Computed values

At the r²SCAN-D4/SMD//B3LYP-D4 level, the aqueous cleavage of the Si-O bond of SiH(OSiH3)2-OSiH3 (a cluster model of hydrogen silsesquioxane) by water (3 further explicit waters, in pure water, associative path) (remark: this method missed its lab check) shows an activation free energy at 25 °C (largest rise from the reactants or any earlier minimum) of 72.0 kJ mol⁻¹ and a log₁₀(k<sub>TST</sub>/s⁻¹) per bond (pure H₂O, 25 °C) of 0.2.

At the ωB97M-V/SMD//B3LYP-D4 level, the aqueous SiH<sub>2</sub>(OH)-Ge(SiH<sub>3</sub>)<sub>3</sub> + HF reaction (Si–Ge cleavage, SiGe cluster model) (explicit solvation by 3 further H2O, 1 mol dm⁻³ etchant, associative mechanism as an alternative to the lowest route found) (remark: this method missed its lab check; the vibrations don't confirm a saddle; ωB97M-V's barriers for Ge and SiGe are far above those from measured etch rates) shows an activation free energy at 25 °C (largest rise from the reactants or any earlier minimum) of 58.3 kJ mol⁻¹.